First-principles data

PBEsol ΔSCF on r2SCAN+rVV10 geometries run on α-cristobalite SiO2(101) surface with 4.9 single silanol groups per nm², C atom (in C9H27N3Sn; bonded to 3 H and C; one of 2 alike) of reacted Sn(iPr)(NMe2)3 (turned into C9H27N3Sn (with H2 from the slab, on O)), adsorbed at a surface density of 0.61 × 10¹⁴ per cm² (remark: not checked against measurements; other products may be lower) finished: core-level C 1s binding-energy shift (relative to C bonded to 3 H and C in gaseous Sn(iPr)(NMe2)3) = -0.06 eV
r2SCAN + Landauer transport run on Σ19 (116)[1-10] symmetric tilt grain boundary in bcc Nb (remark: this method missed its lab check) finished: ASR (area-specific resistance) = 0.653 fΩ m², mean reflection coefficient for electrons = 55.8 %, Landauer G/A = 0.8540 ×10¹⁵ S/m²
r2SCAN+rVV10 run on a parallel bilayer of SnS2 on H-MoTe2 in AbA CaB stacking, sites lettered from the bottom, anions in capitals, strained to a common lattice (remark: not checked against measurements; rough, as the gap is nearly or fully closed) finished: theoretical bandgap = 0.05 eV
B3LYP-D4/C-PCM run on first transition state for Si-O bond breaking in aqueous etching of SiO2 (cluster model SiF3-OSi(OH)3, H2O attack assisted by HF), 3 further explicit waters, etchant at 1 mol/L, associative path; at this point: Si-O forms and H transfer finished: interatomic distance r(Si-O) for the bond to the departing group = 1.592 Å, magnitude of the imaginary frequency ν‡ = 169 cm^-1, internuclear distance of the nascent Si–O bond = 2.219 Å, entering group–reaction centre–leaving group angle = 83 degrees
a collision-limit estimate on ωB97M-V//PBE0-D3(BJ) run on gas-phase reaction Te(NMe2) → Te + NMe2 (remark: not checked against measurements; spin-orbit coupling is treated only roughly) finished: log10 of an upper bound on the high-pressure rate constant in s⁻¹ at 200 °C = -3.4, log10 of an upper bound on the high-pressure rate constant in s⁻¹ at 300 °C = 0.1, log10 of an upper bound on the high-pressure rate constant in s⁻¹ at 400 °C = 2.5
r2SCAN+rVV10 run on 4-atom platinum cluster supported on bare β-Si3N4(0001), lowest-energy flat-lying configuration (remark: the surface is metastable, as it has a lower form) finished: shortest Pt-Pt internuclear distance in the cluster = 2.59 Å, shortest adsorbate–N(surface) distance = 1.96 Å, q_B(cluster) = -1.19 e, net Hirshfeld spin moment of the cluster = 0.0 μ_B, adhesion energy from a single-point free-cluster reference at the supported geometry (positive if bound) = 15.21 eV
rev-vdW-DF2 run on H* on Mo(110) with 1.8 pre-adsorbed CH2CHCH2* per nm², A = 1.12 nm² finished: net Bader charge of the adsorbate = -0.47 e, adsorption-induced work function shift Δφ = -0.01 eV, highest-frequency harmonic mode of the adsorbate = 1142 cm^-1
HSE06 + one-dimensional multiphonon theory run on monoclinic HfO2 (P21/c), interstitial B, net spin 0 μB at charge +3 and 1 μB at charge +2, in a metastable form at charge +3 (remark: one charge is never the lowest (negative U); from an extrapolated curve; near or past the s-wave limit, so it only shows fast capture; such values missed their lab check badly, and real capture can be far faster) finished: direct multiphonon-emission cross section for conduction-band electron capture at 300 K, q = +3 = 3.2e-12 cm², direct multiphonon-emission cross section for conduction-band electron capture at 150 K, q = +3 = 7.3e-12 cm², direct multiphonon-emission cross section for conduction-band electron capture at 450 K, q = +3 = 1.8e-12 cm², C_n (300 K, direct multiphonon capture, defect charge q = +3 before capture) = 3e-05 cm³/s, E_σ for electron capture near 300 K, initial charge state q = +3 = -0.03 eV
transition-state theory on rev-vdW-DF2//r2SCAN+rVV10 run on bare Ru(0001), reaction HfCp(NMe2)3 → Hf(C5H5)(NMe2)2* + NMe2* (HfCp(NMe2)3 = (cyclopentadienyl)tris(dimethylamido)hafnium) at a full inhibitor layer of hexafluoroacetylacetone (enol) (bound by Hhfac → C5HO2F6* + ½ H2; 2.5 per nm²), 1.57 nm² cell, gas at 10 Pa (remark: not checked against measurements; from a constrained structure, not a true saddle; the final products' energy is unknown; the inhibitors move aside, over an unknown barrier; with estimated vibrations) finished: common logarithm of the net per-site reaction rate in s⁻¹ at 150 °C, competition from other reactions ignored = -32.8, common logarithm of the net per-site reaction rate in s⁻¹ at 250 °C, competition from other reactions ignored = -27.8, common logarithm of the net per-site reaction rate in s⁻¹ at 350 °C, competition from other reactions ignored = -24.5
binary-encounter-Bethe (BEB) theory on Hartree-Fock orbitals with an ωB97M-V threshold run on gaseous GaMe(OH), name: hydroxo(methyl)gallium (remark: not checked against measurements) finished: electron-impact TICS at 50 eV = 7.27 Å², electron-impact TICS at 70 eV = 7.79 Å², electron-impact TICS at 100 eV = 7.70 Å², electron-impact TICS at 200 eV = 6.37 Å², electron-impact TICS at 500 eV = 3.99 Å², electron-impact TICS at 1000 eV = 2.52 Å²
ωB97X-D3(BJ) run on reactant complex of the gas-phase reaction Ru(C2H5)Cp(CO)2 + SiF(OSiH3)3 → RuCpF(CO)2 + Si(OSiH3)3(CH2CH3), singlet; second reactant: a molecular model of a fluoride; surface modeled: silica finished: Ru–C distance (bond broken in the reaction) = 2.13 Å, ruthenium-carbon bond order from Mayer analysis for the bond that the reaction breaks = 0.93, Si–F distance (bond broken in the reaction) = 1.59 Å, silicon-fluorine bond order from Mayer analysis for the bond that the reaction breaks = 1.17, r_Ru–F (bond formed during the reaction) = 4.24 Å, Ru-F MBO (bond formed on reaction) = 0.00
r2SCAN+rVV10//rev-vdW-DF2 run on elementary step MoON* → MoN* + O* on β-Mo2N(001) (Mo/N termination) (remark: this method puts whole depositions too far uphill) finished: reaction energy with each species adsorbed separately = 0.92 eV
scalar-relativistic r2SCAN run on palladium–xenon neutral-atom pair in isolation, lowest electronic state found, unrestricted calculation finished: expectation value of the S² operator with the atoms 2.4 Å apart = 0.00
rev-vdW-DF2 run on bare Cu(111), ordered monolayer of the thiol C8H18S (R-SH → RS* + ½ H2, R = octyl), 3.64 molecules per nm², 1 per cell (remark: this kind of calculation missed its lab check; without the metal adatoms that real thiolates bind; such changes were mostly too negative) finished: WF shift vs. uncoated substrate = -1.03 eV
HSE run on polar orthorhombic (Pca21) Hf0.5Zr0.5O2 with La on 6.25% of the cation sites and Ta on 6.25% of the cation sites, fully relaxed, one Hf14Zr14La2Ta2O64 special quasirandom structure (SQS), single-domain, x_1 along the long axis and x_3 along P, with P referenced to fluorite (remark: not checked against measurements) finished: stiffness tensor element c11 = 321 GPa, stiffness tensor element c22 = 394 GPa, stiffness tensor element c33 = 382 GPa, stiffness tensor element c23 = 131 GPa, stiffness tensor element c13 = 96 GPa, stiffness tensor element c12 = 127 GPa
transition-state theory on r2SCAN+rVV10 run on bare (110) face of tungsten, reaction Ru(tmm)(CO)3 → C7H5O3Ru* + H* (by C-H scission; Ru(tmm)(CO)3 = tricarbonyl(trimethylenemethane)ruthenium) at a full inhibitor layer of butanethiol (bound by BuSH → C4H9* + S* + ½ H2; 2.7 per nm²), A = 1.48 nm², P = 10 Pa (remark: not checked against measurements; an unconfirmed saddle; the inhibitors move aside, over an unknown barrier; with estimated vibrations) finished: Arrhenius activation energy at 250 °C, relative to the adsorbed state = 0.83 eV, log10 A (s⁻¹), reaction from the adsorbed state, 250 °C = 10.3, log10 of the rate constant from the adsorbed state in s⁻¹ at 250 °C = 2.4, log10 of the reverse rate constant in s⁻¹ at 250 °C = 5.0, log10 of the reaction probability per surface collision at 250 °C = -10.5
B2GP-PLYP-D3(BJ)//ωB97X-D3(BJ) run on gas-phase dissociative ionization e⁻ + MgCp(SMe) → MgCp⁺ + SMe + 2 e⁻ (remark: not checked against measurements) finished: thermochemical threshold E_th(0 K) = 9.81 eV
CCSD(T)//ωB97X-D3(BJ) run on gas-phase dissociative ionization e⁻ + GaMe2(AsH3) → GaMe(AsH3) + CH3⁺ + 2 e⁻ (remark: not checked against measurements) finished: thermochemical threshold E_th(0 K) = 11.30 eV
HSE06 on r2SCAN+rVV10 geometries run on t-phase HfO2 (P42/nmc) with 3.12% Ba (cation-site basis) and 1.56% compensating O vacancies (O-site basis), Hf31BaO63 SQS supercell, one configuration, matched to the polar phase's (001) plane at 0% biaxial strain, own lowest-energy orientation (remark: not checked against measurements; the tetragonal cell is distorted, and is tetragonal only on average) finished: offset of the highest occupied level from that of the polar Pca2_1 film, aligned at the anions = -0.09 eV, conduction-band offset relative to the polar Pca21 film (anion-aligned) = 0.28 eV
rev-vdW-DF2 with HSE06 band edges run on corundum (alumina), arsenic substitutional on oxygen, atoms exchanged with reservoirs of the pure elements (remark: not checked against measurements) finished: formation energy (E_F = E_g/2) = 12.63 eV, favored charge state for the Fermi level at the gap center = 0.00 e
rev-vdW-DF2 run on Cl loss from SiCl3I* to give SiCl2I* and Cl* on Si-terminated C49-TiSi2(021) (a axis shortest, b axis longest) finished: Si-Cl bond length in the transition state (breaking bond) = 2.27 Å, modulus of the imaginary harmonic frequency of the transition structure on a rigid slab = 73 cm^-1, transition-state net Bader charge of the adsorbate = -0.36 e, ZPE(TS) − ZPE(reactant state) = -0.03 eV
PBEsol ΔSCF on r2SCAN+rVV10 geometries run on clean Si-Co-Si trilayer-terminated CoSi2(111), C atom (in CH3Cl2Si; bonded to 3 H and Si) of reacted SiMeCl3 (split into CH3Cl2Si (on Co and Si) and Cl (on Co and Si)), adsorbed at a surface density of 0.91 × 10¹⁴ per cm² (remark: its lab check passed, but had no case like this; other products may be lower) finished: binding energy of the C 1s photoemission line (zero at the Fermi level, calibrated using one measured line) = 283.90 eV
RPBE//rev-vdW-DF2 run on Rh(CH2CHCH2)(CO)2(a) → Rh(CH2CHCH2)(CO)(a) + CO(a) on the rhodium (111) surface (remark: this method puts whole depositions too far uphill) finished: reaction energy with each species adsorbed separately = -0.14 eV
CCSD(T)//ωB97X-D3(BJ) run on reaction WSF2(g) → WF2(g) + S(g) (remark: not checked against measurements; a ground state's spin is unsure) finished: BDE(0 K) = 5.35 eV